First-principles data

The (0001) surface of Ca7Ru16VO48 (P-31m) was studied in r²SCAN, where its E_surf equals 0.83 J/m2. Fe3Co6NiGa2 (P-3m1) was studied in r²SCAN, where its atomic volume equals 11.3 Å3/atom. MnFe3 (P4/mmm) was studied in r²SCAN, where its magnetic moment per atom equals 0.00 μB/atom. ScTiSn (I4/mmm) was studied in r²SCAN, where its ρ equals 5.38 g cm⁻³, its energy relative to competing phases equals 17 meV atom⁻¹, its E_coh per atom equals 4.56 eV per atom and its Fermi-level density of states equals 0.60 per eV per atom.